Computed values

Au$_{2}$CuAg$_{3}$In$_{8}$ (space group P1) was studied in HSE (remark: doubtful: it includes the strain energy of another functional's geometry), where its alloy formation enthalpy from the C2/m parent compounds AuAg$_{2}$In$_{4}$ and AuCu$_{2}$In$_{4}$ equals 5.623 meV per atom.